We ran PBE+U on Mn2Co2Ta2O9 (P-3c1, #165) and found that its computed E_g sampled on the k-grid (possibly larger than the full-zone gap, set to 0 when less than 0.1 eV) is 0.13 eV.
We ran PBE+U on NaGdTi2O6 (Pmn21, #31) and found that its computed E_g sampled on the k-grid (possibly larger than the full-zone gap, set to 0 when less than 0.1 eV) is 2.42 eV.
When MoFeCo (Cmcm) is calculated with PBE, the computed E_g sampled on the k-grid (possibly larger than the full-zone gap, set to 0 when less than 0.1 eV) is 0.00 eV.
We ran PBE+U on Sr2NiF6 (Cmce, #64) and found that its computed E_g sampled on the k-grid (possibly larger than the full-zone gap, set to 0 when less than 0.1 eV) is 4.13 eV.
When Ho3Fe6Al2 (Im-3m) is calculated with PBE (remark: 4f levels left out), the computed E_g sampled on the k-grid (possibly larger than the full-zone gap, set to 0 when less than 0.1 eV) is 0.00 eV.
We ran r2SCAN on Cs2MnAs2O7 (Cc, #9) and found that its computed E_g sampled on the k-grid (possibly larger than the full-zone gap, set to 0 when less than 0.1 eV) is 1.99 eV.
When K2Fe3Ge5O14 (P-1) is calculated with r2SCAN, the computed E_g sampled on the k-grid (possibly larger than the full-zone gap, set to 0 when less than 0.1 eV) is 0.00 eV.
We ran PBE+U on SrLuFe4O7 (Cc) and found that its computed E_g sampled on the k-grid (possibly larger than the full-zone gap, set to 0 when less than 0.1 eV) is 1.70 eV.
When Ba2MgNi4Ge4 (Cmcm, #63) is calculated with PBE, the computed E_g sampled on the k-grid (possibly larger than the full-zone gap, set to 0 when less than 0.1 eV) is 0.00 eV.
When Cs2MnZnF6 (P4/mmm, #123) is calculated with r2SCAN, the computed E_g sampled on the k-grid (possibly larger than the full-zone gap, set to 0 when less than 0.1 eV) is 3.27 eV.
When Tb2VFeO6 (P21/c, #14) is calculated with PBE+U (remark: 4f levels left out), the computed E_g sampled on the k-grid (possibly larger than the full-zone gap, set to 0 when less than 0.1 eV) is 1.45 eV.
We ran PBE+U on Cd4Fe6O13 (Fmm2) and found that its computed E_g sampled on the k-grid (possibly larger than the full-zone gap, set to 0 when less than 0.1 eV) is 1.73 eV.
When CsAg3Co4F12 (Amm2, #38) is calculated with PBE+U, the computed E_g sampled on the k-grid (possibly larger than the full-zone gap, set to 0 when less than 0.1 eV) is 2.09 eV.
We ran PBE on Ca3MgNi14 (R3m) and found that its computed E_g sampled on the k-grid (possibly larger than the full-zone gap, set to 0 when less than 0.1 eV) is 0.00 eV.
We ran PBE+U on K2FeSe2O6 (R-3m, #166) and found that its computed E_g sampled on the k-grid (possibly larger than the full-zone gap, set to 0 when less than 0.1 eV) is 3.82 eV.
We ran PBE on PrFe4As2 (P42/mnm, #136) (remark: 4f levels left out) and found that its computed E_g sampled on the k-grid (possibly larger than the full-zone gap, set to 0 when less than 0.1 eV) is 0.00 eV.